[r2SCAN] AuPt₂Zr₂YSb₄ (space group I4̄2d, no. 122): calculated Kane energy parameter of the lowest vertical band-to-band transition = 0.00 eV